orthorhombic Ga10N8AsP (C222, no. 21)
functional: PET-MAD-S 1.6 (machine-learned potential)
GH: 75.28 GPa
VRH Young's modulus: 193.9 GPa
VRH Poisson's ratio: 0.288
empirical-model Hv: 11.37 GPa
speed of sound (longitudinal, polycrystalline): 6.575 km s⁻¹
transverse elastic wave velocity in the polycrystal: 3.589 km s⁻¹

trigonal ZrTaNb (P3m1, no. 156), -2.4% equibiaxial strain in (0001)
functional: r²SCAN
a-axis length: 4.641 Å
c lattice constant: 3.067 Å
density: 10.60 g/cm3
average nearest-neighbor distance: 2.819 Å
d_min(Nb–first shell): 2.792 Å
largest Nb–ligand distance in the first coordination shell: 3.067 Å

orthorhombic Ti3NbC3 (Cmcm, no. 63)
functional: SOGGA
volume: 11.3 Å³ per atom

orthorhombic Sc2TaPO8 (Cmmm, no. 65), under 6 GPa
functional: r2SCAN+rVV10
calculated direct gap Eg,dir: 1.926 eV